First-principles data

monoclinic CsFeSe₂ in C2/c, (111̄)-oriented surface; r²SCAN+rVV10; surface energy: 0.41 J/m2